DFT results

HSE06 gives Al₂VTi₃N₂(112̄0) in P3m1 (5.9 Å thick film) an electronic density of states near the Fermi level (within about 0.2 eV) of 0.374 states/eV per atom.
HLE17 gives the (100) surface of MnCr2TeO8 in Cmmm (9.5 Å film) (remark: not the ground state; doubtful: the run may have ended in a false, metastable or unconverged electronic or spin state) an electronic density of states near the Fermi level (within about 0.2 eV) of 0.255 states/eV per atom, a spin polarization near E_F of 100 % and a largest on-site spin moment of 3.123 μ_B.
PBEsol gives ordered Sr₃In₀.₅Al₀.₅(100) in I4/mmm (8.6 Å thick film) an electronic density of states near the Fermi level (within about 0.2 eV) of 0.940 states/eV per atom.
PBEsol gives the (100) surface of MnIr2Co in I-4m2 (7.3 Å film) (remark: doubtful) an electronic density of states near the Fermi level (within about 0.2 eV) of 1.252 states/eV per atom, a spin polarization near E_F of 2.40 % and a largest on-site spin moment of 3.384 μ_B.
LDA gives GaV₄GeC₂(112̄0) in P6̄m2 (5.9 Å thick film) an electronic density of states near the Fermi level (within about 0.2 eV) of 0.858 states/eV per atom.
HSE06 gives a (101̄0) surface slab of Pt₂RuSc₃ (thickness ≈ 12 Å, indexed as {211} in the underlying cubic cell) an electronic density of states near the Fermi level (within about 0.2 eV) of 0.380 states/eV per atom.
BEEF-vdW predicts that IrTaCa(100) in P4/nmm (4.5 Å thick film) has an electronic density of states near the Fermi level (within about 0.2 eV) of 1.370 states/eV per atom.
HSE06 predicts that Zr2Ta2MoC5 in Imm2 has an electronic density of states near the Fermi level (within about 0.2 eV) of 0.250 states/eV per atom.